DFT results

Calculations on SrZr4N6 (space group Cmcm) with HSE06 yield a theoretical least direct gap of 1.42 eV and a theoretical band gap with spin-orbit coupling of 1.42 eV.
Calculations on Sr5Al2Si7 (space group C2/m) with r2SCAN yield an elastic constant (C44) of 34.2 GPa, an elastic constant (C55) of 36.7 GPa, an elastic constant (C66) of 30.1 GPa, an elastic constant (C15) of -0.6 GPa, an elastic constant (C25) of 1.6 GPa and an elastic constant (C35) of -4.6 GPa.